First-principles data

We ran DD-RSH-CAM on Au_Al in w-aluminium nitride and found that its charge-state transition level (-/2-) referenced to the VBM is 3.34 eV and its charge-state transition level (-/2-) under the CBM is 3.13 eV. We ran r2SCAN with HSE06 band edges on Si_Ge in tetragonal Be2GeSiP4 (I-4, tetragonal) (under the most favorable growth conditions for the defect) and found that its E_form at the VBM (q = 0) is -0.02 eV. We ran r2SCAN on orthorhombic CuAl(101) (Pmma, orthorhombic) (outermost layer Al, subsurface Cu) and found that its azimuthally averaged tensile surface stress is 2.3 N/m. We ran HSE06 on tetragonal Ca3MgTe4(111) (P4/mmm, tetragonal) (outermost layer CaTe, subsurface MgTe, from the bulk band edges) and found that its ionisation energy is 4.81 eV. When monoclinic Y2MgVO6(010) (P2_1/c, monoclinic) (outermost layer 2 O, subsurface Y, from the bulk band edges) is calculated with r2SCAN+U, the CBM depth below vacuum is 4.01 eV. When dilute B_Si in tetragonal SrAu2Si2 (I4/mmm, tetragonal) is calculated with r2SCAN, the E_sol at the solubility limit is 2.00 eV and the volume difference relative to the pure host is -10.4 Å³ per solute atom. We ran r2SCAN on monoclinic K4Mo2O6S2·3H2O(110) (C2/c, monoclinic) (outermost layer H, subsurface O, from the bulk band edges) and found that its CBM depth below vacuum is 2.47 eV. When monoclinic HfNb8(203) (C2/m, monoclinic) (outermost layer HfNb8, subsurface HfNb8) is calculated with r2SCAN, the azimuthally averaged tensile surface stress is 2.4 N/m. We ran r2SCAN with HSE06 band edges on V on Mg's site in MgGa2SiN4 (I-42m) and found that its no. of unpaired electrons for defect charge +3 is 0.00, its no. of unpaired electrons for defect charge +2 is 1, its no. of unpaired electrons for defect charge +1 is 2 and its no. of unpaired electrons for defect charge 0 is 3. When vanadium on the hafnium site in 1T-hafnium(IV) sulfide (P-3m1, trigonal) is calculated with r2SCAN+rVV10 with HSE06 band edges, the no. of unpaired electrons for defect charge +1 is 0.00, the no. of unpaired electrons for defect charge 0 is 1, the no. of unpaired electrons for defect charge -1 is 2 and the no. of unpaired electrons for defect charge -2 is 3. We ran r2SCAN on Ge/Si site exchange in triclinic ordered TiGe0.125Si0.875 (P-1, triclinic) (charge: 0) and found that its antisite pair formation energy (nearby sites) is -0.01 eV. We ran r2SCAN+rVV10 with HSE06 band edges on Mg_i in wurtzite magnesium telluride (P6_3mc, hexagonal) (under the most favorable growth conditions for the defect) and found that its formation energy ΔE_f with the Fermi level at the center of the bandgap is 0.96 eV. We ran HSE06 on the Be_Ga–V_In pair in CuAu-type In0.5Ga0.5As (alloy in an ordered configuration) (remark: Be_Ga–v_In can rearrange into a lower defect; shallow levels aren't counted) and found that its minimum stable charge is -2 e. We ran r2SCAN+rVV10 with HSE06 band edges on interstitial As in SbAsSe3 (Pnma) (in the growth that favours it most) (remark: further charges may be stable) and found that its E_form at the VBM (q = +3) is -0.37 eV and its E_form at the VBM (q = +1) is 1.23 eV. We ran r2SCAN on a randomly mixed alloy of YGe1−xSix (x = 0.267) (Cmcm, orthorhombic) and found that its atomic volume is 22.4 Å³ per atom. When Se_S in monoclinic Cu2CdSiSe3S (Cm, monoclinic) (under the most favorable growth conditions for the defect) is calculated with r2SCAN with HSE06 band edges, the E_form at the VBM (q = 0) is -0.07 eV. When Mg_In in monoclinic In2MoO4(TeO3)2 (P2_1/c, monoclinic) (4e site at (0.18, 0.74, 0.13), most favorable growth conditions for the defect) is calculated with r2SCAN+rVV10 with HSE06 band edges, the E_form at the VBM (q = -1) is 2.40 eV. We ran HSE06 on monoclinic bismuth oxyselenide(11-1) (C2/c, monoclinic) (outermost layer Se, subsurface BiO, from the bulk band edges) and found that its ionisation energy is 5.26 eV. When Bi2O2Se (I4/mmm) is measured, the ionisation energy is 5.1 eV (n-type, valence band level). When the Ca_Zr–Y_Zr pair in baddeleyite (zirconium(IV) oxide) is calculated with r2SCAN (remark: the host may rearrange around Ca_Zr–Y_Zr(0); the host may rearrange around Ca_Zr–Y_Zr(-1)), the charge-state transition level (0/-) referenced to the VBM is 0.22 eV. When neutral V_Mo in hexagonal ordered MoSe1.5S0.5 (P-6m2, hexagonal) (1b lattice site, (x, y, z) = (0, 0, 0.5), Mo-rich chemical potential limit) is calculated with r2SCAN+rVV10, the formation energy is 6.08 eV. When a self-localized hole in tetragonal Cu6NbVTe8 (P-42m, tetragonal) is calculated with r2SCAN+rVV10 (remark: no self-trapped carrier was found), the polaron stabilization energy is 0.00 eV. When wurtzite aluminium antimonide(10-10) (outermost layer AlSb, subsurface AlSb, from the bulk band edges) is calculated with HSE06, the ionisation energy is 5.11 eV. Experimentally, AlSb (F-43m) has an ionisation energy of 5.2 eV. We ran r2SCAN on tetragonal Mn6Ga2C(001) (P4/mmm, tetragonal) (outermost layer MnGa, subsurface 2 Mn and, on the other side, outermost layer Mn2C, subsurface MnGa) and found that its mean E_surf is 1.55 J m-2 and its mean surface stress (f_xx + f_yy)/2 (tension positive) is 1.2 N/m. We ran r2SCAN on the (10-10) surface of WRu7 (P-6m2) (ending in 2 Ru over 2 Ru and WRu) and found that its workfunction is 4.70 eV.